Simulation summary

GGA-PBE predicts that orthorhombic SiGe7 (Pmm2) has an E_form of 0.01 eV per atom.
GGA-PBEsol predicts that cubic VPtSi (F-43m) has an E_form of -0.45 eV per atom.
PBE+D3(BJ) predicts that trigonal Zn3SeTe2 (P3m1) has an E_form of -0.45 eV per atom.
GGA-PBE predicts that orthorhombic CrFeAl12 (Amm2) has an E_form of -0.15 eV per atom.
r²SCAN predicts that trigonal PbSi4C5 (P3m1) has an E_form of 0.17 eV per atom.
PBE+U predicts that tetragonal GdRuSn4 (I4/mcm) has an E_form of -0.32 eV per atom.
r²SCAN gives rhombohedral Al2NP (R3m) an E_form of -0.83 eV per atom.
r²SCAN+D3(BJ)-ATM gives orthorhombic SrCaTi2O6 (Cmmm) an E_form of -3.47 eV per atom.